Computed values

cubic Cu1 Te1 (space group No. 225), (110) surface plane, t_film = 5.7 Å / PBE+D3(BJ) / workfunction 4.48 eV
1T-TiSe2, ultrathin sheet, 1L / DFT-PBEsol / workfunction 5.35 eV